Simulation summary

Formula & Space group & Case & Theory & Remark & Theoretical band-gap energy [eV] & lab value \\
\hline
K2SiC23N(PF6)F6 & P1 & - & hybrid DFT (HSE06) & - & 0.34 & - \\
IrZn4 & C2/c & no spin & DFT (r2SCAN) & - & 0.00 & - \\
K2MgPb & No. 63 & - & DFT (r2SCAN) & - & 0.09 & - \\
Sb4ScTi3 & No. 166 & - & r2SCAN+rVV10 & - & 0.00 & - \\
Sc3Si4Bi3 & C2/m & - & r2SCAN+rVV10 & - & 0.00 & - \\
MoB2O6 & C2 & - & DFT (r2SCAN) & - & 4.35 & - \\
AuO2Rh & No. 166 & - & hybrid DFT (HSE06) & - & 1.67 & - \\
YSnRuO6 & P-31c & - & DFT (r2SCAN) & - & 1.23 & - \\
Fe2IrO6Sc & No. 164 & - & hybrid DFT (HSE06) & - & 1.25 & - \\
AlF4SSm & No. 38 & - & r2SCAN+rVV10 & 4f levels left out & 0.00 & - \\
GeSe4Te & No. 1 & - & r2SCAN+rVV10 & - & 1.00 & - \\
P3N5 & Pna21 & - & DFT (r2SCAN) & - & 3.97 & P3N5 (amorphous): optical gap 5.1 eV (film, approximate value) \\